Calculated properties

compound  symmetry  system  theory  remark  result
BaAgSn  P4/nmm  -  hybrid DFT (HSE06)  -  density of states within about 0.4 eV of the Fermi level 0.522 states/eV per atom
HfZr2MoC4  R3m  neutral Zr-on-Hf antisite, 32-atom cell  r2SCAN-L  doubtful: the cells may differ in a second way, such as a distortion that only some of them made, so their differences needn't come from the stated change  density of states within about 0.4 eV of the Fermi level 0.260 states/eV per atom
ScPd14Zn  P4/mmm  neutral vacancy on the palladium sublattice (V(Pd)) (site 2 of 5), 32-atom supercell  hybrid DFT (HSE06)  -  density of states within about 0.4 eV of the Fermi level 0.732 states/eV per atom
Hf2Pd9Sn  P4/mmm  Zr substituting for Hf, 1 in 4  r2SCAN+SOC  -  density of states within about 0.4 eV of the Fermi level 0.170 states/eV per atom
Mn2Rh3Si  Cmmm  -  r2SCAN+SOC  -  density of states within about 0.4 eV of the Fermi level 0.292 states/eV per atom; largest spin moment on one atom 3.983 μB; largest orbital moment on one atom, in size 0.010 μB
Co4Ag5Cu3  P3m1  -  DFT-PBEsol  -  density of states within about 0.4 eV of the Fermi level 0.714 states/eV per atom; spin polarisation near the Fermi level -55.18 %; largest spin moment on one atom 1.782 μB
Hf3Si  I4/mmm  neutral vacancy on the hafnium sublattice (V(Hf)) (site 2 of 2), 36-atom supercell  DFT (LDA)  -  density of states within about 0.4 eV of the Fermi level 0.884 states/eV per atom
Hf3Co2Ga4  P-6  tin atom occupying a gallium lattice site (Sn(Ga)) (9-fold site), 25% Sn substitution  DFT (LDA)  -  density of states within about 0.4 eV of the Fermi level 0.394 states/eV per atom
AuCuAl  Ama2  neutral vacancy on the aluminum sublattice (V(Al)), 36-atom supercell  hybrid DFT (HSE06)  -  density of states within about 0.4 eV of the Fermi level 0.239 states/eV per atom
SrMg9Y2  R-3m  neutral magnesium on the yttrium site (Mg(Y)), 48-atom supercell  DFT (r2SCAN)  -  density of states within about 0.4 eV of the Fermi level 0.700 states/eV per atom
Zr4Ti4Cu3Ag  I4mm  -  DFT (r2SCAN)  -  density of states within about 0.4 eV of the Fermi level 0.840 states/eV per atom; highest zone-centre vibration of the computed cell 284.1 cm⁻¹
Fe2AlSi  Pm-3m  neutral vacancy on the silicon sublattice (V(Si)) (site 2 of 2), 32-atom supercell  DFT (r2SCAN)  -  density of states within about 0.4 eV of the Fermi level 0.432 states/eV per atom; spin polarisation near the Fermi level -41.09 %; net spin moment of the cell 8.548 μB; largest spin moment on one atom 1.462 μB
Ti3TaC2N2  R-3m  niobium atom occupying a tantalum lattice site (Nb(Ta)), on 1 of 4 sublattice sites  HISS  -  density of states within about 0.4 eV of the Fermi level 0.281 states/eV per atom
MgHfFe4  F-43m  neutral vacancy on the hafnium sublattice (V(Hf)), 24-atom supercell  DFT-PBEsol  -  density of states within about 0.4 eV of the Fermi level 0.971 states/eV per atom; spin polarisation near the Fermi level -5.91 %; net spin moment of the cell 24.12 μB; largest spin moment on one atom 1.661 μB
NiAu7  Fm-3m  palladium atom occupying a gold lattice site (Pd(Au)) (next to 10 Au and 2 Ni), on 1 of 28 sublattice sites  DFT (r2SCAN)  doubtful  density of states within about 0.4 eV of the Fermi level 0.504 states/eV per atom
Sr3Mg2In9  C2/m  -  SG4  -  density of states within about 0.4 eV of the Fermi level 0.396 states/eV per atom
In5N4P  Cm  sulfur atom occupying a nitrogen lattice site (S(N)) (site 4 of 4), on 1 of 12 sublattice sites  DFT-PBEsol  -  density of states within about 0.4 eV of the Fermi level 0.112 states/eV per atom
Ti3Ga  Pm-3n  neutral vacancy on the gallium sublattice (V(Ga)), 32-atom supercell  hybrid DFT (HSE06)  -  density of states within about 0.4 eV of the Fermi level 0.898 states/eV per atom
CaLaBi6  P4/mmm  -  DFT (r2SCAN)  doubtful  density of states within about 0.4 eV of the Fermi level 0.577 states/eV per atom
CaCo6As4  P-6m2  rhodium atom occupying a cobalt lattice site (Rh(Co)) (11-fold site), on 1 of 18 sublattice sites  hybrid DFT (HSE06)  doubtful: the cell isn't fully relaxed  density of states within about 0.4 eV of the Fermi level 0.382 states/eV per atom
Hf2NiSi2  P4/mbm  neutral vacancy on the nickel sublattice (V(Ni)), 30-atom supercell  DFT (r2SCAN)  -  density of states within about 0.4 eV of the Fermi level 0.367 states/eV per atom
Al4N2PAs  R3m  -  revTPSS  -  density of states within about 0.4 eV of the Fermi level 0.100 states/eV per atom
Ca3Ir2B  C2/c  -  OFR2  -  density of states within about 0.4 eV of the Fermi level 0.453 states/eV per atom
HfIn2  I41/amd  -  hybrid DFT (HSE06)  -  density of states within about 0.4 eV of the Fermi level 0.311 states/eV per atom
YFeC  P42/mmc  -  TM  -  density of states within about 0.4 eV of the Fermi level 0.792 states/eV per atom; spin polarisation near the Fermi level -25.77 %; largest spin moment on one atom 1.229 μB
CoAu2AgIn  P3m1  palladium atom occupying a cobalt lattice site (Pd(Co)), on 1 of 6 sublattice sites  OFR2  -  density of states within about 0.4 eV of the Fermi level 0.569 states/eV per atom; spin polarisation near the Fermi level -39.17 %; net spin moment of the cell 8.01 μB; largest spin moment on one atom 1.732 μB
Ti2Si2MoC5  P3m1  -  DFT (r2SCAN)  -  density of states within about 0.4 eV of the Fermi level 0.309 states/eV per atom
B6C  R-3m  gallium atom occupying a carbon lattice site (Ga(C)), 25% Ga substitution  PBEsol+D3  doubtful: the average over energy may be far from the value at the Fermi level itself, and can even change the other way  density of states within about 0.4 eV of the Fermi level 0.148 states/eV per atom
Ta5WAl2C4  P-3m1  neutral tantalum on the aluminum site (Ta(Al)), 48-atom supercell  DFT (r2SCAN)  -  density of states within about 0.4 eV of the Fermi level 0.299 states/eV per atom
Ta2NbWSe8  Pmm2  -  DFT (LDA)  -  density of states within about 0.4 eV of the Fermi level 0.595 states/eV per atom
Mn2Pd3Au6  C2/m  -  WC  -  density of states within about 0.4 eV of the Fermi level 0.377 states/eV per atom; spin polarisation near the Fermi level -24.23 %; largest spin moment on one atom 4.104 μB
LaZrTe3  C2/m  -  DFT (LDA)  -  density of states within about 0.4 eV of the Fermi level 0.525 states/eV per atom